Calculated properties

Within one-shot HSE06 on r²SCAN+rVV10 orbitals and geometries, a substrate-free ZrO<sub>2</sub> film 6 cation layers thick, cut parallel to the (001) plane of the tetragonal P42/nmc crystal (Miller indices based on a 3.6 × 3.6 × 5.2 Å unit cell, each surface carrying 1 extra O in peroxide form per 26 Å² cell) (remark: not checked against measurements; the bare film is only metastable) is found to have an energy to add oxygen from O<sub>2</sub> to the adsorbate-free film as peroxide, per added atom (negative if downhill) of 0.222 eV and a Δ(E<sub>vac</sub> − E<sub>VBM</sub>) relative to the bare film (bulk VBM, mean of the two faces) of 0.08 eV.